According to r2SCAN on HSE06 geometries, Ge on Si's site next to interstitial C in diamond cubic Si [Fd-3m] (charge -1, spin 1/2, about Cs symmetry, nucleus: Si with 1 C at 1.76 Å and 2 Si at 2.28 Å, with the most spin) has an atomic spin population (Voronoi partitioning) of 0.380 electrons.